First-principles data

Within DFT (r2SCAN), Cu₂Ti₂O₅ (C2/m, monoclinic) is found to have a ρ of 4.76 g/cm³, a formation energy with respect to competing phases of 32 meV per atom and a cohesive energy of 5.84 eV atom⁻¹. LuMg2H7 (C2221) (no spin) was studied in r²SCAN+rVV10, where its ρ equals 4.09 g/cm³ and its cohesive energy equals 2.75 eV atom⁻¹. Within r²SCAN+rVV10, Sc₃TiMnP₅ (R3m, rhombohedral) is found to have a cell volume per atom of 17.1 Å³ per atom. Within r²SCAN+rVV10, Tl₂Cd₃Te₄ (P-3m1, trigonal) is found to have a cell volume per atom of 33.9 Å³ per atom. Bi₂Po₂S (R-3m, rhombohedral) was studied in r²SCAN+D4 (remark: without spin-orbit coupling), where its calculated band gap equals 0.27 eV. Within r²SCAN+U+rVV10, WOCl₂ (C2/m, monoclinic) is found to have a cell volume per atom of 19.8 Å³ per atom. Within DFT (r2SCAN), RuB₂ (Pmmn, orthorhombic) is found to have an E_f of -0.31 eV atom⁻¹. Na₃Li₂Fe₃Zr₂Ti₂O₁₅ (P321, trigonal) was studied in hybrid DFT (HSE06), where its calculated band gap equals 3.14 eV. Li₄TaV₂Mo₅N₁₂ (P321, trigonal) was studied in DFT-PBEsol, where its bulk modulus K equals 255 GPa. Within r²SCAN+rVV10, ScIn₃S₆ (R32, rhombohedral) is found to have a magnetic moment per atom of 0.00 μB per atom. Within DFT (r2SCAN), PdB (P6₃/mmc, hexagonal) is found to have an E_f of -0.04 eV atom⁻¹. SrFeSi2O6 (Ama2) was studied in r²SCAN+U, where its ρ equals 3.42 g/cm³ and its formation energy with respect to competing phases equals 31 meV per atom. Within r²SCAN+U, BaNiInO₄ (Cc, monoclinic) (remark: the magnetic order is undecided) is found to have a largest atomic magnetic moment of 1.70 μ_B, a magnetization of 0.00 T and an energy of the lowest non-ferromagnetic order relative to the ferromagnetic state of 0.0 meV per magnetic atom. Within DFT (r2SCAN), SrTiO (P-3m1, trigonal) is found to have an E_f of -1.53 eV atom⁻¹. Within DFT (r2SCAN), NaAg₂F₆ (C2/c, monoclinic) is found to have a G-modulus of 13 GPa and an elastic modulus (E) of 36 GPa. Within DFT (r2SCAN), Cs40Na10CrAg9Bi20 (P-1) is found to have a ρ of 4.69 g/cm³, a formation energy with respect to competing phases of 17 meV per atom and a cohesive energy of 1.87 eV atom⁻¹.